Calculated properties

transition-state theory on rev-vdW-DF2//r2SCAN+rVV10 run on a-SiO2 with a surface OH coverage of 4.1 per nm², reaction Si(OH)(OtBu)3 → C12H27O4Si* + H* (by O-H scission, opening one of the surface's Si-O bonds; Si(OH)(OtBu)3 = tris(tert-butoxy)(hydroxy)silane), 1.45 nm² cell, gas at 10 Pa (remark: this method missed its lab check on sticking probabilities; one patch of a glass that a learned potential made; the product can fall back, so it assumes a further step that takes 1 s; the slab has a lower form) finished: log10 of the net turnover frequency in s⁻¹ at 150 °C, neglecting competing reactions = -1.9, log10 of the net turnover frequency in s⁻¹ at 250 °C, neglecting competing reactions = -4.0, log10 of the net turnover frequency in s⁻¹ at 350 °C, neglecting competing reactions = -6.0, log10 of the net turnover frequency in s⁻¹ at 450 °C, neglecting competing reactions = -7.4
r2SCAN+rVV10 run on clean GaN(0001)-(2×2) with Ga adatoms, neutral Zn atom on Ga's site, 1.05 nm² cell (remark: the polar slab has an unscreened field) finished: mean length of the Zn atom's bonds to the host (in an adatom's place) = 2.54 Å, mean length of the Zn atom's bonds to the host (in the top atomic layer (a site that bears an adatom)) = 2.17 Å, mean length of the Zn atom's bonds to the host (in the top atomic layer (a threefold site)) = 1.96 Å, mean Zn–host bond distance with Zn in the 3rd atomic layer = 2.04 Å, mean length of the Zn atom's bonds to the host (in the fifth atomic layer) = 2.04 Å
DFT-r2SCAN run on wurtzite gallium(III) nitride (#186), boron substitutional on gallium neighboring a gallium vacancy, net spin 2 μB at charge -1 and 1 μB at charge -2 (remark: such barriers missed their lab check, and real ones can be far lower) finished: classical barrier for electron capture at charge state -1 (configuration-coordinate diagram) = 0.37 eV, Marcus activation energy for electron capture by the defect in charge state -1 = 0.27 eV, Marcus barrier for hole capture in charge state -2 = 0.67 eV
r2SCAN on r2SCAN+rVV10 geometries run on bare TiSi2 (001) substrate (C54 phase), C atom (bonded to H and 2 C; one of 4 alike) of intact adsorbed benzotriazole, coverage 0.64 per nm² (remark: the thin slab distorts; the surface is metastable, as it has a lower form) finished: C Bader charge (ground state) = 0.03 e, Bader atomic charge q(C) in the core-hole final state, hole charge counted = -1.26 e, Bader electrons gained by the adsorbate upon core-hole creation (overestimates the charge transfer) = 0.70, highest minus lowest initial-state C 1s core-level shift (CLS) among like atoms = 0.22 eV
DD-r2SCAN run on monoclinic zirconium oxide (#14), calcium substitutional on zirconium, net spin 0 μB at charge 0 and 1 μB at charge -1 (remark: one charge is never the lowest (negative U); such values missed their lab check) finished: vertical photoluminescence energy for electron capture at charge 0 = 0.14 eV
RPBE run on HBr on the bare molybdenum (110) surface, coverage 0.89 per nm², reacted: split into Br (on Mo) and H (on Mo), 1 Br-H bond opened (remark: the same calculation in r2SCAN+rVV10 missed its lab check; other products may be lower) finished: energy of reactive adsorption from the gas phase, negative for exothermic adsorption = -2.49 eV
optB88-vdW//rev-vdW-DF2 run on AlH2(iPr-amd) adsorbed on Co(0001), iPr-amd: N,N'-diisopropylacetamidinate (remark: the same calculation in rev-vdW-DF2 missed its lab check on binding energies) finished: ΔG_ads (harmonic approximation, 200 °C, 10 Pa) = -0.61 eV, ΔG_ads (harmonic approximation, 300 °C, 10 Pa) = -0.28 eV, ΔG_ads (harmonic approximation, 400 °C, 10 Pa) = 0.03 eV
HSE06 on r2SCAN+rVV10 geometries run on polar orthorhombic (Pca21) HfO2, (001) film at +1% biaxial strain, uniform polarization reversal with the polar and spacer layers swapping roles (remark: not checked against measurements; the band's highest image may be no saddle) finished: ferroelectric switching energy barrier = 85.3 meV per formula unit
DFT-r2SCAN run on scandium trialuminide (#221), one C atom captured by the Sc monovacancy, C next to 4 Al and 1 Sc finished: lowest of the three local vibrational mode energies of C (host atoms fixed) = 46 meV, intermediate ħω of the three localized C modes in a rigid host lattice = 81 meV, highest of the three localised-mode energies of carbon (frozen host) = 81 meV
ωB97M-V/SMD//B3LYP-D4 run on the aqueous oxidation of the Si-H bond of Si(OSiH3)3-H (a cluster model of silicon's native oxide) by H2O2 with NH3, 3 further explicit waters, etchant at 1 mol/L, its parts already together, multistep oxidation (remark: this method missed its lab check) finished: gas-phase electronic contribution to ΔG‡ at 25 °C = 28.8 kJ/mol, continuum solvation contribution to the Gibbs energy of activation at 25 °C = -5.3 kJ/mol, ZPE contribution to ΔG‡ at 25 °C = 5.8 kJ/mol, thermal enthalpy contribution to the Gibbs free energy of activation at 25 °C = -2.0 kJ/mol, entropic component of the activation free energy (−TΔS, 25 °C) = 63.7 kJ/mol
HISS run on near-interface O vacancy in a-SiO2/β-Ga2O3(-201), 1.0 Å into the β-Ga2O3 from interface 1, total charge +1, reaction: H in the O vacancy → the vacancy + H on a nearby anion (remark: one path at one site in one model; not checked against measurements) finished: barrier for the forward reaction = 1.84 eV, reverse barrier = 2.60 eV, reaction energy, ΔE = -0.75 eV
ωB97X-D3(BJ) run on gaseous Hf(MeCp)(NMe2)2⁺, singlet, cation of: bis(dimethylamido)(methylcyclopentadienyl)hafnium finished: ZPE correction = 7.581 eV
ωB97X-D3(BJ) run on gaseous BF3(OMe2)⁻, doublet, in loosely held pieces, anion of: (dimethyl ether)trifluoroboron finished: ZPE correction = 2.318 eV
r2SCAN+rVV10 run on otherwise Cl-terminated Si(001)-(2×1), reaction SiH2(g) → SiH2* (addition to dangling bonds; the Si atom bridges the two sites) at the two atoms of one dimer (bare Si and bare Si), 2.36 nm² cell (remark: a structure isn't fully relaxed) finished: ΔZPE of reaction (separated reactants → product) = 0.16 eV
DFT-r2SCAN run on 4H-SiC (P63mc), Si on C's site next to vanadium (V, which isn't a vacancy) on Si's site, 4H polytype, charge +1, C3v symmetry, atom: the defect's Si, with 3 Si and 1 V as neighbours finished: Einstein wavenumber ν̃_E in the stiffest direction with the remaining atoms held fixed = 466 cm⁻¹, single-atom vibrational frequency along the axis of intermediate stiffness with all other atoms frozen = 459 cm⁻¹, lowest vibrational wavenumber from the single-atom partial Hessian (all other atoms frozen) = 457 cm⁻¹
rev-vdW-DF2 run on N,N'-dimethylacetamidinate (Me-amd) adlayer on Al/Co-terminated CoAl(110), 1.6 nm² cell, Me-amd: N,N'-dimethylacetamidinate (remark: the program warned about an electronic state) finished: work function at a coverage of 1.3 per nm² = 3.69 eV, average Bader charge per adsorbate at a coverage of 1.3 nm⁻² = -0.50 e